DFT results

Q: What does PET-OMat-S (machine-learned potential) give for UTcC2 (Pnma) (+1.5% shear strain between [001] and [100])?
A: The strain energy is 1.442 meV per atom and the τ is 2.571 GPa.

Task: estimate the PET-OMAD-S (machine-learned potential) result for Hg2Cd6S7Se (No. 156) ((11-20) plane strained biaxially by -1%).
Answer: strain energy 1.178 meV per atom and mean in-plane stress σ_∥ (positive = tensile) -0.726 GPa

Q: What does MACE-MPA-0+D3(BJ) (machine-learned potential) give for In3GaSe3S (No. 8) ((100) plane strained biaxially by +1%)?
A: The strain energy is 1.691 meV per atom and the mean in-plane stress σ_∥ (positive = tensile) is 0.939 GPa.

Q: What does PET-OMAD-S (machine-learned potential) give for Al3Sc2In2N7 (I4/mmm) (+1.5% biaxial strain in the (001) plane, other dimensions held)?
A: The strain energy is 6.747 meV per atom and the mean in-plane stress σ_∥ (positive = tensile) is 6.537 GPa.

Task: estimate the r²SCAN result for Sc2HfZr2Co2 (No. 1) ([100] axis strained uniaxially by +1%).
Answer: strain energy 0.665 meV per atom and uniaxial stress σ (positive in tension) 0.951 GPa

Q: What does MACE-MPA-0 (machine-learned potential) give for La2CuIrAs2O2 (P-4m2) (-4.5% biaxial strain in the (001) plane)?
A: The strain energy is 29.29 meV per atom and the mean in-plane stress σ_∥ (positive = tensile) is -5.748 GPa.

Task: estimate the GGA-PBEsol result for MgZn2O3 (No. 119) ((110) biaxial strain, ε_∥ = +2%, ε_⊥ = 0).
Answer: strain energy 7.609 meV per atom and mean in-plane stress σ_∥ (positive = tensile) 5.213 GPa

Task: estimate the PET-OMAD-S (machine-learned potential) result for Ba4SnGe3O12 (P1) (+2% biaxial strain in the (001) plane).
Answer: strain energy 4.145 meV per atom and mean in-plane stress σ_∥ (positive = tensile) 1.889 GPa

Q: What does optPBE-vdW give for NaScS2 (No. 166) (+3% strain along the [11-20] axis, no transverse cell relaxation)?
A: The strain energy is 5.999 meV per atom and the uniaxial stress σ (positive in tension) is 3.303 GPa.

Task: estimate the MACE-MPA-0 (machine-learned potential) result for K4Ta3NbO12 (Im-3m) (+2% biaxial strain in the (111) plane, other dimensions held).
Answer: strain energy 12.68 meV per atom and mean in-plane stress σ_∥ (positive = tensile) 7.430 GPa

Q: What does SevenNet-0 (machine-learned potential) give for Sc8BiSbTe6 (No. 42) ([010] axis strained uniaxially by -1%)?
A: The strain energy is 0.481 meV per atom and the uniaxial stress σ (positive in tension) is -0.587 GPa.

Task: estimate the MEAM (force field) result for R-phase NiTi (No. 147) ([0001]–[1-100] shear strain: +3.38%) (remark: doubtful: this method may have relaxed the cell to another structure than the given one).
Answer: strain energy 0.674 meV per atom and τ 0.541 GPa

Q: What does SevenNet-l3i5 (machine-learned potential) give for Ta4FeP (No. 124) ((001) plane strained biaxially by -1.2%)?
A: The strain energy is 1.944 meV per atom and the mean in-plane stress σ_∥ (positive = tensile) is -1.623 GPa.

Q: What does GGA-PBEsol give for TcPdO4 (No. 14) ((001) plane strained biaxially by +3%) (remark: doubtful: two programs disagree under PBEsol)?
A: The strain energy is 12.99 meV per atom.

Task: estimate the GGA-PBEsol result for monoclinic BaBiO3 (C2/m) (+1.8% shear strain between [010] and [100]).
Answer: strain energy 0.595 meV per atom and τ 0.645 GPa

Q: What does GGA-PBEsol give for LuBiO4 (No. 14) ([001] axis strained uniaxially by -1%)?
A: The strain energy is 0.775 meV per atom and the uniaxial stress σ (positive in tension) is -1.921 GPa.

Task: estimate the r²SCAN result for SrHg2Ga2 (P4/nmm) (+2% biaxial strain in the (110) plane, other dimensions held).
Answer: strain energy 6.755 meV per atom and mean in-plane stress σ_∥ (positive = tensile) 2.260 GPa

Q: What does SevenNet-l3i5 (machine-learned potential) give for Ca2Ag7AuP4 (No. 6) ((001) plane strained biaxially by +2.4%)?
A: The strain energy is 6.247 meV per atom and the mean in-plane stress σ_∥ (positive = tensile) is 2.132 GPa.

Q: What does CHGNet 0.3.0 (machine-learned potential) give for ε-Bi2O3 ((001) plane strained biaxially by -1.2%) (remark: doubtful: it relaxed to a cell whose proportions differ from the given one's by over 8%)?
A: The strain energy is 1.104 meV per atom and the mean in-plane stress σ_∥ (positive = tensile) is -0.772 GPa.

Q: What does GGA-PBEsol give for SrAg4Zn (No. 187) ((0001) plane strained biaxially by +2%)?
A: The strain energy is 5.493 meV per atom and the mean in-plane stress σ_∥ (positive = tensile) is 2.053 GPa.

Q: What does vdW-DF2 give for ZnCdHg4S2Se4 (No. 8) ((100) plane strained biaxially by +4.5%)?
A: The strain energy is 19.78 meV per atom and the mean in-plane stress σ_∥ (positive = tensile) is 2.286 GPa.

Task: estimate the rVV10 result for Xe (No. 229) ([001]–[110] shear strain: +2.4%).
Answer: strain energy 0.565 meV per atom and τ 0.135 GPa

Q: What does rigid-ion Morse (force field) give for Mg4SiGeO8 (F-43m) (+1.5% biaxial strain in the (001) plane, other dimensions held)?
A: The strain energy is 5.292 meV per atom and the mean in-plane stress σ_∥ (positive = tensile) is 5.383 GPa.

Q: What does HSE06+D3(BJ) give for Zr3Se2Te4 (No. 164) ((0001) plane strained biaxially by -2.25%) (remark: doubtful)?
A: The strain energy is 8.695 meV per atom.